Simulation summary

Mo–Au pair (neutral atoms, isolated), lowest electronic state found, classical scattering by the repulsive part of the potential, by centre-of-mass energy by scalar-relativistic r²SCAN (remark: not checked against measurements) => momentum-transfer cross section at 100 eV 5.21 Å², momentum-transfer cross section at 300 eV 3.43 Å², momentum-transfer cross section at 1000 eV 2.02 Å², momentum-transfer cross section at 3000 eV 1.13 Å²
an isolated pair of neutral B and Fe atoms, lowest electronic state found, classical scattering by the repulsive part of the potential, by centre-of-mass energy by scalar-relativistic LDA (remark: not checked against measurements) => momentum-transfer cross section at 100 eV 1.68 Å², momentum-transfer cross section at 300 eV 0.969 Å², momentum-transfer cross section at 1000 eV 0.428 Å², momentum-transfer cross section at 3000 eV 0.173 Å²
an isolated pair of neutral Te and Ba atoms, lowest electronic state found, classical scattering by the repulsive part of the potential, by centre-of-mass energy by scalar-relativistic LDA (remark: not checked against measurements) => momentum-transfer cross section at 100 eV 6.43 Å², momentum-transfer cross section at 300 eV 3.95 Å², momentum-transfer cross section at 1000 eV 2.16 Å², momentum-transfer cross section at 3000 eV 1.14 Å²
an isolated pair of neutral Zn and Re atoms, lowest electronic state found, classical scattering by the repulsive part of the potential, by centre-of-mass energy by scalar-relativistic r²SCAN (remark: not checked against measurements) => momentum-transfer cross section at 100 eV 4.40 Å², momentum-transfer cross section at 300 eV 2.82 Å², momentum-transfer cross section at 1000 eV 1.62 Å², momentum-transfer cross section at 3000 eV 0.916 Å²
V–V pair (neutral atoms, isolated), lowest electronic state found, classical scattering by the repulsive part of the potential, by centre-of-mass energy by scalar-relativistic LDA (remark: not checked against measurements) => momentum-transfer cross section at 100 eV 2.75 Å², momentum-transfer cross section at 300 eV 1.76 Å², momentum-transfer cross section at 1000 eV 0.975 Å², momentum-transfer cross section at 3000 eV 0.476 Å²
Rb–Os pair (neutral atoms, isolated), lowest electronic state found, classical scattering by the repulsive part of the potential, by centre-of-mass energy by scalar-relativistic MP2 (remark: not checked against measurements; less sure, as one determinant describes the pair poorly) => momentum-transfer cross section at 100 eV 4.97 Å², momentum-transfer cross section at 300 eV 3.26 Å², momentum-transfer cross section at 1000 eV 1.86 Å², momentum-transfer cross section at 3000 eV 1.03 Å²
Se–Hf pair (neutral atoms, isolated), lowest electronic state found, classical scattering by the repulsive part of the potential, by centre-of-mass energy by scalar-relativistic Hartree-Fock (remark: not checked against measurements) => momentum-transfer cross section at 100 eV 4.88 Å², momentum-transfer cross section at 300 eV 3.07 Å², momentum-transfer cross section at 1000 eV 1.71 Å², momentum-transfer cross section at 3000 eV 0.955 Å²
V–Pd pair (neutral atoms, isolated), lowest electronic state found, classical scattering by the repulsive part of the potential, by centre-of-mass energy by scalar-relativistic LDA (remark: not checked against measurements) => momentum-transfer cross section at 100 eV 3.74 Å², momentum-transfer cross section at 300 eV 2.41 Å², momentum-transfer cross section at 1000 eV 1.36 Å², momentum-transfer cross section at 3000 eV 0.710 Å²
Cr–In pair (neutral atoms, isolated), lowest electronic state found, classical scattering by the repulsive part of the potential, by centre-of-mass energy by scalar-relativistic Hartree-Fock (remark: not checked against measurements) => momentum-transfer cross section at 100 eV 4.58 Å², momentum-transfer cross section at 300 eV 2.72 Å², momentum-transfer cross section at 1000 eV 1.43 Å², momentum-transfer cross section at 3000 eV 0.751 Å²
Y–Xe pair (neutral atoms, isolated), lowest electronic state found, classical scattering by the repulsive part of the potential, by centre-of-mass energy by scalar-relativistic MP2 (remark: not checked against measurements; less sure, as one determinant describes the pair poorly) => momentum-transfer cross section at 100 eV 6.10 Å², momentum-transfer cross section at 300 eV 3.65 Å², momentum-transfer cross section at 1000 eV 1.92 Å², momentum-transfer cross section at 3000 eV 1.02 Å²
Co–As pair (neutral atoms, isolated), lowest electronic state found, classical scattering by the repulsive part of the potential, by centre-of-mass energy by scalar-relativistic LDA (remark: not checked against measurements) => momentum-transfer cross section at 100 eV 3.53 Å², momentum-transfer cross section at 300 eV 2.27 Å², momentum-transfer cross section at 1000 eV 1.22 Å², momentum-transfer cross section at 3000 eV 0.617 Å²
an isolated pair of neutral Cr and Ge atoms, lowest electronic state found, classical scattering by the repulsive part of the potential, by centre-of-mass energy by scalar-relativistic MP2 (remark: not checked against measurements) => momentum-transfer cross section at 100 eV 3.62 Å², momentum-transfer cross section at 300 eV 2.22 Å², momentum-transfer cross section at 1000 eV 1.13 Å², momentum-transfer cross section at 3000 eV 0.581 Å²
Tl–Tl pair (neutral atoms, isolated), lowest electronic state found, classical scattering by the repulsive part of the potential, by centre-of-mass energy by scalar-relativistic CCSD(T) (remark: not checked against measurements) => momentum-transfer cross section at 100 eV 6.33 Å², momentum-transfer cross section at 300 eV 4.24 Å²
an isolated pair of neutral Cl atoms, lowest electronic state found, classical scattering by the repulsive part of the potential, by centre-of-mass energy by scalar-relativistic CCSD(T) (remark: not checked against measurements) => momentum-transfer cross section at 100 eV 3.30 Å², momentum-transfer cross section at 300 eV 1.92 Å², momentum-transfer cross section at 1000 eV 0.829 Å²
Ca–Se pair (neutral atoms, isolated), lowest electronic state found, classical scattering by the repulsive part of the potential, by centre-of-mass energy by scalar-relativistic MP2 (remark: not checked against measurements; less sure, as one determinant describes the pair poorly) => momentum-transfer cross section at 100 eV 4.06 Å², momentum-transfer cross section at 300 eV 2.38 Å², momentum-transfer cross section at 1000 eV 1.15 Å²
an isolated pair of neutral Ne and Co atoms, lowest electronic state found, classical scattering by the repulsive part of the potential, by centre-of-mass energy by scalar-relativistic MP2 (remark: not checked against measurements; less sure, as one determinant describes the pair poorly) => momentum-transfer cross section at 100 eV 2.52 Å², momentum-transfer cross section at 300 eV 1.40 Å², momentum-transfer cross section at 1000 eV 0.668 Å², momentum-transfer cross section at 3000 eV 0.308 Å²